OH-terminated amorphous SiO₂ (4.1 OH nm⁻²), bis(ethylbenzene)molybdenum adsorbed on a full inhibitor layer of acetic acid (bound by AcOH + OH* → C2H3O2* + H2O; 3.4 per nm²), 1.45 nm² cell
functional: r2SCAN+rVV10
remark: one patch of a glass that a learned potential made; the slab has a lower form
shortest distance from the molecule's H to an inhibitor's C: 2.63 Å
height of the precursor's Mo above the undisturbed layer's top heavy atom: 0.3 Å
net Bader charge of the adsorbed molecule: 0.04 e